{"formula": "clean (110) facet of W", "case": "dichlorobis(cyclopentadienyl)hafnium adsorbed on a full inhibitor layer of aniline (bound by aniline → C6H6N* + ½ H2; 2.0 per nm²), 1.48 nm² cell", "xc": "r2SCAN+rVV10", "shortest distance from the molecule's Cl to the surface's W [Å]": 2.63, "height of the precursor's Hf above the undisturbed layer's top heavy atom [Å]": 2.5, "net Bader charge of the adsorbed molecule [e]": -0.21}